Simulation summary

[MS-B86bl] WRh3 (#194), point defect Si_{Rh}, 1 in every 18 substituted (remark: doubtful: it includes the strain energy of another functional's geometry): substitution energy = 0.0 eV
[r²SCAN] BaSrRhO3 (#12), point defect N_{O} (site 2 of 3), 1 in every 18 substituted: substitution energy = 4.5 eV
[r²SCAN+rVV10] Cu3V2O8 (#14), point defect Ta_{V}, 1 in every 4 substituted (remark: not the ground state; doubtful: it includes the strain energy of another functional's geometry): substitution energy = -1.0 eV
[PET-MAD-S 1.6 (machine-learned potential)] In3Al3P5Sb (Pm), Mg substituting for In (next to 3 P and 1 Sb), 1 in 6: substitution energy = -0.3 eV
[r²SCAN+D4] In6AlPAs6 (#44), point defect Si_{As} (site 3 of 3), 1 in every 12 substituted: substitution energy = 1.8 eV
[GGA-PBEsol] WO3 (P4/nmm), Pt substituting for W, 1 in 8 (remark: doubtful: the cell isn't fully relaxed): substitution energy = 9.1 eV
[SevenNet-l3i5 (machine-learned potential)] rock-salt BaO (Fm-3m), As substituting for O, 1 in 16: substitution energy = 5.1 eV
[GGA-PBEsol] chalcopyrite CdSnP2 (I-42d), Te substituting for Cd, 1 in 8: substitution energy = 2.2 eV